Computed values

formula, case, method, remark, electron affinity [eV]
WSeTe, 2D slab, rVV10, doubtful, 3.41
WSTe, "2D slab, two layers, parallel, S over Te", PBE+D3(BJ), doubtful, 3.01
InGaS2, "sheet, two layers, turned 180°, S over a hollow", PBE+D3(BJ), doubtful, 4.25
bismuth telluride Bi2Te3, "2D slab, two layers, turned 180°, Te over a deeper Te", PBE+D3(BJ), doubtful, 4.29
cadmium fluoride CdF2, 2D slab, LDA, -, 5.54
Ga2TeSe, "2D slab, two layers, turned 180°, Te over a hollow", HSE06, doubtful, 4.21
molybdenum sulfide MoS2, "2D slab, two layers, turned 180°, S over Mo", PBE+D3(BJ), -, 4.24
MoTe2, sheet, optB88-vdW, -, 4.03